Simulation summary

[r2SCAN + SOC] GeSb2Te4 (GST124) in Pbam, no. 55, conduction-band electrons (remark: The undoped crystal's own electrons and holes change the coefficient by 10 μV/K or more up to 10¹⁸ per cm³ at 300 K, up to 10¹⁹ at 600 K and up to 10²⁰ at 900 K, and the second set's often at heavier doping and lower temperature too. Those values hang on the gap, and on giving electrons and holes the same relaxation time. r2SCAN usually makes a gap too narrow. HSE06 gives these bands a gap of 0.38 eV): highest power factor normalised by the relaxation time at 300 K = 8.1 ×10¹⁰ W/(m K² s), highest power factor normalised by the relaxation time at 600 K = 24 ×10¹⁰ W/(m K² s), highest power factor normalised by the relaxation time at 900 K = 40 ×10¹⁰ W/(m K² s)
[HSE06] Cs2NaTbCl6 in Fm-3m, electrons: highest power factor normalised by the relaxation time at 300 K = 17 ×10¹⁰ W/(m K² s), highest power factor normalised by the relaxation time at 600 K = 36 ×10¹⁰ W/(m K² s), highest power factor normalised by the relaxation time at 900 K = 45 ×10¹⁰ W/(m K² s)
[r2SCAN + SOC] wurtzite-stannite copper zinc silicon sulfide, mobile holes (h⁺): highest power factor normalised by the relaxation time at 300 K = 7.1 ×10¹⁰ W/(m K² s), highest power factor normalised by the relaxation time at 600 K = 24 ×10¹⁰ W/(m K² s), highest power factor normalised by the relaxation time at 900 K = 38 ×10¹⁰ W/(m K² s)
[HSE06 + SOC] Sc2(CO3)3 in I213, electrons (remark: The electrons are so heavy that they may hop rather than move in bands, which the calculation assumes): highest power factor normalised by the relaxation time at 300 K = 12 ×10¹⁰ W/(m K² s), highest power factor normalised by the relaxation time at 600 K = 12 ×10¹⁰ W/(m K² s), highest power factor normalised by the relaxation time at 900 K = 10 ×10¹⁰ W/(m K² s)
[HSE06] DyBi2O4Cl in P4/mmm, holes: maximum power factor per unit relaxation time (PF/τ) for Seebeck magnitudes ≥ 100 μV/K at 300 K = 10 ×10¹⁰ W/(m K² s)
[r2SCAN + SOC] Sr3In5 in Cmcm, holes (remark: The undoped crystal's own electrons and holes change the coefficient by 10 μV/K or more up to 10²¹ per cm³ at 300 K, up to 10²¹ at 600 K and up to 10²¹ at 900 K, and the second set's often at heavier doping and lower temperature too. Those values hang on the overlap, and on giving electrons and holes the same relaxation time. r2SCAN can close a real gap. HSE06 gives these bands no gap): highest power factor normalised by the relaxation time at 300 K = 0.39 ×10¹⁰ W/(m K² s), highest power factor normalised by the relaxation time at 600 K = 2.1 ×10¹⁰ W/(m K² s), highest power factor normalised by the relaxation time at 900 K = 5.1 ×10¹⁰ W/(m K² s)
[HSE06 + SOC] ordered Hf0.5Ti0.5O2 in P1, no. 1, mobile holes (h⁺): highest power factor normalised by the relaxation time at 300 K = 11 ×10¹⁰ W/(m K² s), highest power factor normalised by the relaxation time at 600 K = 24 ×10¹⁰ W/(m K² s), highest power factor normalised by the relaxation time at 900 K = 30 ×10¹⁰ W/(m K² s)
[r2SCAN + SOC] Cu2BeSiTe4 in I-42m, no. 121, mobile holes (h⁺) (remark: The undoped crystal's own electrons and holes change the coefficient by 10 μV/K or more up to 10¹⁸ per cm³ at 300 K, up to 10¹⁹ at 600 K and up to 10²⁰ at 900 K, and the second set's often at heavier doping and lower temperature too. Those values, of which some even have their sign reversed, hang on the gap, and on giving electrons and holes the same relaxation time. r2SCAN usually makes a gap too narrow. HSE06 gives these bands a gap of 0.64 eV): highest power factor normalised by the relaxation time at 300 K = 5.4 ×10¹⁰ W/(m K² s), highest power factor normalised by the relaxation time at 600 K = 22 ×10¹⁰ W/(m K² s), highest power factor normalised by the relaxation time at 900 K = 45 ×10¹⁰ W/(m K² s)
[r2SCAN + SOC] SrBiGaO4 in Cmcm, no. 63, mobile holes (h⁺): highest power factor normalised by the relaxation time at 300 K = 39 ×10¹⁰ W/(m K² s), highest power factor normalised by the relaxation time at 600 K = 86 ×10¹⁰ W/(m K² s), highest power factor normalised by the relaxation time at 900 K = 110 ×10¹⁰ W/(m K² s)
[r2SCAN + SOC] AgAuAl2O4 in P-6m2, no. 187, mobile holes (h⁺) (remark: The undoped crystal's own electrons and holes change the coefficient by 10 μV/K or more up to 10¹⁸ per cm³ at 600 K and up to 10¹⁹ at 900 K, and the second set's often at heavier doping and lower temperature too. Those values hang on the gap, and on giving electrons and holes the same relaxation time. r2SCAN usually makes a gap too narrow. HSE06 gives these bands a gap of 1.36 eV): highest power factor normalised by the relaxation time at 300 K = 28 ×10¹⁰ W/(m K² s), highest power factor normalised by the relaxation time at 600 K = 54 ×10¹⁰ W/(m K² s), highest power factor normalised by the relaxation time at 900 K = 76 ×10¹⁰ W/(m K² s)
[HSE06 + SOC] hexagonal antiperovskite Ba3SbN in P63/mmc, no. 194, conduction-band electrons: maximum power factor per unit relaxation time (PF/τ) for Seebeck magnitudes ≥ 100 μV/K at 300 K = 5.8 ×10¹⁰ W/(m K² s), maximum power factor per unit relaxation time (PF/τ) for Seebeck magnitudes ≥ 100 μV/K at 600 K = 19 ×10¹⁰ W/(m K² s)
[r2SCAN + SOC] LaPdScSe3 in P21/m, no. 11, conduction-band electrons (remark: The undoped crystal's own electrons and holes change the coefficient by 10 μV/K or more up to 10²⁰ per cm³ at 300 K, up to 10²⁰ at 600 K and up to 10²⁰ at 900 K, and the second set's often at heavier doping and lower temperature too. Those values hang on the overlap, and on giving electrons and holes the same relaxation time. r2SCAN can close a real gap. HSE06 gives these bands a gap of 0.21 eV): highest power factor normalised by the relaxation time at 300 K = 3.2 ×10¹⁰ W/(m K² s), highest power factor normalised by the relaxation time at 600 K = 8.0 ×10¹⁰ W/(m K² s), highest power factor normalised by the relaxation time at 900 K = 16 ×10¹⁰ W/(m K² s)
[HSE06 + SOC] Zn3Al2S6 in R3, no. 146, conduction-band electrons: highest power factor normalised by the relaxation time at 300 K = 9.5 ×10¹⁰ W/(m K² s), highest power factor normalised by the relaxation time at 600 K = 28 ×10¹⁰ W/(m K² s), highest power factor normalised by the relaxation time at 900 K = 45 ×10¹⁰ W/(m K² s)
[HSE06 + SOC] Ag2AlF5 in Immm, no. 71, mobile holes (h⁺) (remark: The holes are so heavy that they may hop rather than move in bands, which the calculation assumes): highest power factor normalised by the relaxation time at 300 K = 9.1 ×10¹⁰ W/(m K² s), highest power factor normalised by the relaxation time at 600 K = 15 ×10¹⁰ W/(m K² s), highest power factor normalised by the relaxation time at 900 K = 17 ×10¹⁰ W/(m K² s)
[HSE06 + SOC] CuIn2PS2 in I-4m2, no. 119, mobile holes (h⁺): highest power factor normalised by the relaxation time at 300 K = 14 ×10¹⁰ W/(m K² s), highest power factor normalised by the relaxation time at 600 K = 37 ×10¹⁰ W/(m K² s), highest power factor normalised by the relaxation time at 900 K = 57 ×10¹⁰ W/(m K² s)
[r2SCAN + SOC] ScAlO3 (scandium aluminate) in P21/m, no. 11, conduction-band electrons: highest power factor normalised by the relaxation time at 300 K = 9.0 ×10¹⁰ W/(m K² s), highest power factor normalised by the relaxation time at 600 K = 17 ×10¹⁰ W/(m K² s), highest power factor normalised by the relaxation time at 900 K = 24 ×10¹⁰ W/(m K² s)
[r2SCAN + SOC] Ca2Zr7O16 in R-3, no. 148, conduction-band electrons: highest power factor normalised by the relaxation time at 300 K = 11 ×10¹⁰ W/(m K² s), highest power factor normalised by the relaxation time at 600 K = 12 ×10¹⁰ W/(m K² s), highest power factor normalised by the relaxation time at 900 K = 14 ×10¹⁰ W/(m K² s)
[HSE06 + SOC] CaGa2O4 (calcium gallate) in Ama2, no. 40, mobile holes (h⁺): highest power factor normalised by the relaxation time at 300 K = 5.4 ×10¹⁰ W/(m K² s), highest power factor normalised by the relaxation time at 600 K = 12 ×10¹⁰ W/(m K² s), highest power factor normalised by the relaxation time at 900 K = 17 ×10¹⁰ W/(m K² s)
[HSE06 + SOC] CaCdPb in P-62m, no. 189, conduction-band electrons: highest power factor normalised by the relaxation time at 300 K = 9.0 ×10¹⁰ W/(m K² s), highest power factor normalised by the relaxation time at 600 K = 24 ×10¹⁰ W/(m K² s), highest power factor normalised by the relaxation time at 900 K = 34 ×10¹⁰ W/(m K² s)
[HSE06 + SOC] LiScO2 (lithium scandate) in I41/amd, no. 141, conduction-band electrons: highest power factor normalised by the relaxation time at 300 K = 8.6 ×10¹⁰ W/(m K² s), highest power factor normalised by the relaxation time at 600 K = 26 ×10¹⁰ W/(m K² s), highest power factor normalised by the relaxation time at 900 K = 50 ×10¹⁰ W/(m K² s)
[HSE06 + SOC] KPd2O3 in R-3m, no. 166, conduction-band electrons: highest power factor normalised by the relaxation time at 300 K = 21 ×10¹⁰ W/(m K² s), highest power factor normalised by the relaxation time at 600 K = 27 ×10¹⁰ W/(m K² s), highest power factor normalised by the relaxation time at 900 K = 28 ×10¹⁰ W/(m K² s)
[HSE06 + SOC] Ag2CdGeTeSe3 in Cm, no. 8, mobile holes (h⁺): maximum power factor per unit relaxation time (PF/τ) for Seebeck magnitudes ≥ 100 μV/K at 300 K = 7.5 ×10¹⁰ W/(m K² s)
[r2SCAN + SOC] BaAg2SiSeS3 in P1, no. 1, conduction-band electrons: maximum power factor per unit relaxation time (PF/τ) for Seebeck magnitudes ≥ 100 μV/K at 300 K = 2.3 ×10¹⁰ W/(m K² s), maximum power factor per unit relaxation time (PF/τ) for Seebeck magnitudes ≥ 100 μV/K at 600 K = 7.2 ×10¹⁰ W/(m K² s)
[HSE06 + SOC] delafossite-type CuNbN2, conduction-band electrons: maximum power factor per unit relaxation time (PF/τ) for Seebeck magnitudes ≥ 100 μV/K at 300 K = 12 ×10¹⁰ W/(m K² s), maximum power factor per unit relaxation time (PF/τ) for Seebeck magnitudes ≥ 100 μV/K at 600 K = 45 ×10¹⁰ W/(m K² s)
[r2SCAN + SOC] ordered BaSe0.5S0.5 in R-3m, no. 166, mobile holes (h⁺): maximum power factor per unit relaxation time (PF/τ) for Seebeck magnitudes ≥ 100 μV/K at 300 K = 23 ×10¹⁰ W/(m K² s)
[r2SCAN + SOC] BiInSe3 in R3m, no. 160, conduction-band electrons (remark: The undoped crystal's own electrons and holes change the coefficient by 10 μV/K or more up to 10¹⁸ per cm³ at 600 K and up to 10¹⁹ at 900 K, and the second set's often at heavier doping and lower temperature too. Those values hang on the gap, and on giving electrons and holes the same relaxation time. r2SCAN usually makes a gap too narrow. HSE06 gives these bands a gap of 0.64 eV): highest power factor normalised by the relaxation time at 300 K = 6.8 ×10¹⁰ W/(m K² s), highest power factor normalised by the relaxation time at 600 K = 25 ×10¹⁰ W/(m K² s), highest power factor normalised by the relaxation time at 900 K = 46 ×10¹⁰ W/(m K² s)
[HSE06 + SOC] BaSrCu2Se2F2 in P4mm, no. 99, mobile holes (h⁺): maximum power factor per unit relaxation time (PF/τ) for Seebeck magnitudes ≥ 100 μV/K at 300 K = 6.9 ×10¹⁰ W/(m K² s)
[r2SCAN + SOC] BaSr3Sb2O in I4mm, no. 107, conduction-band electrons (remark: The undoped crystal's own electrons and holes change the coefficient by 10 μV/K or more up to 10¹⁸ per cm³ at 900 K, and the second set's often at heavier doping and lower temperature too. Those values hang on the gap, and on giving electrons and holes the same relaxation time. r2SCAN usually makes a gap too narrow. HSE06 gives these bands a gap of 1.13 eV): highest power factor normalised by the relaxation time at 300 K = 2.7 ×10¹⁰ W/(m K² s), highest power factor normalised by the relaxation time at 600 K = 7.0 ×10¹⁰ W/(m K² s), highest power factor normalised by the relaxation time at 900 K = 12 ×10¹⁰ W/(m K² s)
[r2SCAN + SOC] ZnInON in Pmc21, holes (remark: The undoped crystal's own electrons and holes change the coefficient by 10 μV/K or more up to 10¹⁸ per cm³ at 300 K, up to 10¹⁹ at 600 K and up to 10²⁰ at 900 K, and the second set's often at heavier doping and lower temperature too. Those values, of which some even have their sign reversed, hang on the gap, and on giving electrons and holes the same relaxation time. r2SCAN usually makes a gap too narrow. HSE06 gives these bands a gap of 1.10 eV): highest power factor normalised by the relaxation time at 300 K = 16 ×10¹⁰ W/(m K² s), highest power factor normalised by the relaxation time at 600 K = 40 ×10¹⁰ W/(m K² s), highest power factor normalised by the relaxation time at 900 K = 66 ×10¹⁰ W/(m K² s)
[HSE06 + SOC] Lu2Zr2O7 in C2/m, no. 12, conduction-band electrons: highest power factor normalised by the relaxation time at 300 K = 2.9 ×10¹⁰ W/(m K² s), highest power factor normalised by the relaxation time at 600 K = 8.0 ×10¹⁰ W/(m K² s), highest power factor normalised by the relaxation time at 900 K = 14 ×10¹⁰ W/(m K² s)
[HSE06 + SOC] Cu3NbTe3S in R3m, holes: maximum power factor per unit relaxation time (PF/τ) for Seebeck magnitudes ≥ 100 μV/K at 300 K = 2.5 ×10¹⁰ W/(m K² s), maximum power factor per unit relaxation time (PF/τ) for Seebeck magnitudes ≥ 100 μV/K at 600 K = 6.8 ×10¹⁰ W/(m K² s), maximum power factor per unit relaxation time (PF/τ) for Seebeck magnitudes ≥ 100 μV/K at 900 K = 23 ×10¹⁰ W/(m K² s)
[HSE06 + SOC] ordered SrSe0.25S0.75 in P4/mmm, no. 123, mobile holes (h⁺): highest power factor normalised by the relaxation time at 300 K = 4.4 ×10¹⁰ W/(m K² s), highest power factor normalised by the relaxation time at 600 K = 13 ×10¹⁰ W/(m K² s), highest power factor normalised by the relaxation time at 900 K = 29 ×10¹⁰ W/(m K² s)